Simulation summary

At the level of a mean-field microkinetic model on rev-vdW-DF2 (worse than guessing on published processes), thermal ALD HfSi (substrate: HfSi(210) with b < c < a, termination: Si, pulse order: HfI4, SiH3N(CH3)2) (doses: 10 Pa for 2 s then 100 Pa for 10 s, with 5 s purges) (remark: this model missed its lab check; some by-products' volatility is assumed; saturation is unsure, as dense layers rebuild the surface; no growth of HfSi, with solid C favoured; that may be false, as this functional puts deposition too far uphill) shows a net growth per cycle (GPC) of Hf at 100 °C of 0.00 atoms/nm², a net growth per cycle (GPC) of Si at 100 °C of 0.00 atoms/nm², a net growth per cycle (GPC) of Hf at 200 °C of 0.00 atoms/nm², a net growth per cycle (GPC) of Si at 200 °C of 0.00 atoms/nm², a net growth per cycle (GPC) of Hf at 400 °C of 0.00 atoms/nm² and a net growth per cycle (GPC) of Si at 400 °C of 0.00 atoms/nm².